Crystal & Case & Functional & Remark & Result \\
\hline
interstitial H near the a-HfO$_2$/a-Al$_2$O$_3$ interface & host a-HfO$_2$, depth from interface 1: 5.8 Å, bonded neighbors: 1 O at q = +1, 3 Hf at q = -1 & HISS & one site in one model; the H stays a proton, with its electrons on the stack's own atoms; its depth differs with its charge; the same calculation in HSE06 missed its lab check & effective correlation energy U (charge 0) -1.40 eV \\
interstitial O near the interface of SiO$_2$ on the polar faces of Al$_{0.25}$Ga$_{0.75}$N & 2.4 Å into the Al0.25Ga0.75N from interface 2, the N face, (000-1), of Al0.25Ga0.75N against SiO2, bonded to 2 Al + 2 Ga at charge +2, bonded to 2 Al + 1 Ga at charge -2 & DFT-HSE06 & one site in one model; includes a wider rearrangement of the stack; the defect moves or rebonds away from this site; its depth differs with its charge; this method missed its lab check & effective correlation energy U (charge +1) -0.20 eV; effective correlation energy U (charge 0) 1.54 eV \\